Computed values

| compound | space group | theory | result |
|---|---|---|---|
| F5 Nb1 O1 Tl2 | I4mm | r2SCAN + SOC | VB spin splitting 0.00 meV; conduction-band spin splitting Δ_c 10 meV; linear spin-splitting coefficient of the conduction band 0.07 eV Å |
| RhSbS | Pca21 | DFT (r2SCAN) | electron DOS effective mass 2.7 mₑ; conduction-band effective DOS at 300 K 1.1e+20 per cm³; splitting between the lowest and second-lowest conduction bands 0.00 eV; effective hole mass 0.56 mₑ; valence-band density-of-states effective mass 1.5 mₑ; effective DOS N_v (T = 300 K) 4.7e+19 per cm³ |